DFT results

| compound | symmetry | case | method | remark | result |
|---|---|---|---|---|---|
| Sc2CrPd9 | P4/mmm | - | PBEsol+DMFT | - | calculated energy gap 0.00 eV |
| pyrite-type lead dioxide | Pa-3, #205 | +3% [111] uniaxial strain | DFT (LDA) | - | total energy per atom referenced to zero strain 6.393 meV atom⁻¹; axial stress under uniaxial loading (tensile positive) 5.682 GPa |
| kesterite-type copper zinc germanium sulfide | - | - | TASK | doubtful | electron effective mass 0.27 m0 |
| TaNbC2 | Cm | - | PET-OMAD-S (machine-learned potential) | - | volume 11.0 A^3/atom |